Within spin-polarised G₀W₀@HSE06, rhombohedral F6FeMo (R-3) (start: HSE06) is found to have a HSE06+G0W0 offset of the lowest empty d level above the conduction band minimum of 0.00 eV.